Computed values

At the r²SCAN+D3(BJ) level, BAl₃AsSb₃ [R3m, rhombohedral] (remark: doubtful) shows a density of states within about 0.2 eV of the Fermi level of 0.018 states/eV per atom.
According to DFT (r2SCAN), CrSeTe [P3m1, trigonal] has a magnetic moment of 0.82 μB per atom.
According to PBE+D3(BJ), W2Se3Te [P3m1] has a density of 9.736 g/cm³, a mean distance to the nearest neighbour of 2.568 Å, a lattice constant a of 3.329 Å, a lattice constant c of 13.01 Å and a mean distance from the W site to its 6 nearest neighbours of 2.582 Å.
At the AM05 level, Ti₂N₂O [Cmc2₁, orthorhombic] (biaxial ε_∥ = -1.5%, (010) plane) shows an electron effective mass of 0.85 electron masses.
At the SCAN level, a two-dimensional crystal of tin monosulfide (in the unit cell of SnSe) shows an electron affinity of 3.37 eV.
According to DFT (LDA), Ga₃P₂As [P3m1, trigonal] (shear strain of +1.5% between the [112̄0] and [0001] directions) has a hole mass (harmonic mean over directions) of 0.158 m_e, an energy relative to the unstrained cell of 0.671 meV/atom and a shear stress of 0.699 GPa.
At the DFT (PBEsol) level, Cs4H4Se3SO16 [P1] (+6.75% shear strain between [100] and [010]) shows a mean distance to the nearest neighbour of 1.620 Å, a shortest distance from S to its first shell of neighbours of 1.449 Å and a longest distance from S to its first shell of neighbours of 1.581 Å.
According to DFT (r2SCAN), MgHg₃Te₄ [Pm, monoclinic] has a formation energy of -0.40 eV per atom.
At the PET-MAD-S 1.6 (machine-learned potential) level, Cd₂SeTe [P6̄m2, hexagonal] (3 GPa) shows a volume of 24.6 Å³ per atom.
According to B3LYP, HfSSe [P2/m, monoclinic] (biaxial ε_∥ = +1.5%, (100) plane) has a theoretical smallest direct gap of 1.988 eV.
At the GFN1-xTB (tight binding) level, SiSn [P-6m2] shows a bulk modulus of 69 GPa.
At the DFT (LDA) level, MgHgS₂ [R3m, rhombohedral] (biaxial ε_∥ = -1.5%, (0001) plane) shows a volume of 22.9 Å³ per atom.
At the DFT (PBEsol) level, La₃Ti₂FeO₉ [P4/mmm, tetragonal] shows a lattice constant a of 3.890 Å, a lattice constant c of 11.49 Å, a density of 6.802 g/cm³ and a mean distance to the nearest neighbour of 2.065 Å.
In experiments on AgGaTe2 (I-42d), the density is 6.05 g/cm³ (chalcopyrite, X-ray) and a = 6.29, c = 11.95 Å (chalcopyrite, 298 K). At the DFT (r2SCAN) level, chalcopyrite silver gallium telluride shows a density of 5.862 g/cm³, a mean distance to the nearest neighbour of 2.678 Å, a lattice constant a of 6.356 Å, a lattice constant c of 12.14 Å and a mean distance from the Te site to its 4 nearest neighbours of 2.713 Å.
At the DFT (r2SCAN) level, HfTi₂Ta₃N₆ [Pmm2, orthorhombic] (ε_[001] = +1.5%, uniaxial) shows a density of states within about 0.4 eV of the Fermi level of 0.386 states/eV per atom, an energy relative to the unstrained cell of 2.638 meV/atom and a uniaxial stress, positive in tension of 4.882 GPa.
At the DFT (PBEsol) level, Sr₂Mn₂O₅ [P4/mmm, tetragonal] (FM) shows a theoretical band gap of 0.00 eV.
At the DFT (PBE) level, CoFe3 [P4/mmm] shows a density of states within about 0.2 eV of the Fermi level of 0.487 states/eV per atom and a largest spin moment on one atom of 2.669 μB.
In experiments on unstrained Ta2O5 (phase not stated), the band gap is 3.9 eV. According to RPBE, tantalum pentoxide [Pmm2, orthorhombic] (biaxial ε_∥ = +1%, (001) plane) has a theoretical band gap of 1.86 eV.
According to DFT (PBEsol), PbRhPAs [P3m1] has a density of states within about 0.2 eV of the Fermi level of 0.467 states/eV per atom and a mean Fermi velocity of 6.291 10⁵ m/s.
According to BLYP, MgCdS2 [P3m1] has a theoretical band gap of 1.83 eV.
At the DFT (r2SCAN) level, Pb5C3Ge2 [P3m1] (at 1 GPa) (remark: doubtful) shows a longest distance from Pb to its first shell of neighbours of 3.594 Å.
According to MACE-MPA-0 (machine-learned potential), In₂Ga₂P₃Sb [Amm2, orthorhombic] (ε_[100] = -2.4%, uniaxial) has a volume of 25.6 Å³ per atom.
According to DFT (PBEsol), a two-dimensional crystal of HfZrSnSe₆ (under an in-plane biaxial strain of +1.5%) has an energy relative to the unstrained cell of 4.225 meV/atom and a mean in-plane stress, positive in tension of 1.101 N/m.
According to DFT (r2SCAN), Ba2PbNb3O9 [P4/mmm] (at 5 GPa) has a lattice constant a of 4.046 Å, a lattice constant c of 12.19 Å, a density of 7.529 g/cm³, a mean distance to the nearest neighbour of 2.189 Å and a mean distance from the Nb site to its 6 nearest neighbours of 2.026 Å.